{"compound": "monoclinic FeAsS (010)", "space_group": "P2₁/c", "system": "film thickness 11.2 Å", "method": "MACE-MPA-0 (machine-learned potential)", "surface energy [J/m2]": 1.06}
{"compound": "tetragonal Sr₄Zr₃SnO₁₂", "space_group": "P4/m", "method": "GGA-PBE", "energy of formation [eV/atom]": -3.02}
{"compound": "Se3S", "space_group": "Im-3m", "method": "AM05", "volume [Å³/atom]": 20.4}
{"compound": "orthorhombic HfZrO₄ (010)", "space_group": "Pmmn", "system": "film thickness 5.4 Å", "method": "GGA-PBEsol", "surface energy [J/m2]": 1.83}
{"compound": "trigonal Cd₆S₅Te", "space_group": "P3m1", "method": "PET-OMat-S (machine-learned potential)", "bulk modulus [GPa]": 49}
{"compound": "tetragonal Cu₂SiO₄", "space_group": "I4₁/amd", "method": "GGA-PBEsol", "energy of formation [eV/atom]": -1.39}
{"compound": "hexagonal Ti₃Pb (0001)", "space_group": "P6₃/mmc", "system": "film thickness 9.5 Å", "method": "r²SCAN", "density of states within about 0.2 eV of the Fermi level [states/eV per atom]": 1.429}
{"compound": "tetragonal K₂Na₃Cl₅ (100)", "space_group": "I4/mmm", "system": "film thickness 8.4 Å", "method": "r²SCAN", "surface energy [J/m2]": 0.27}